{"compound": "Na2ICl", "space_group": "P4/mmm", "method": "PET-OMAD-S (machine-learned potential)", "remark": "doubtful: the cell and its end members may not have kept one structure", "mixing energy relative to NaCl and NaI in the Fm3̄m structure [meV per atom]": 58.41}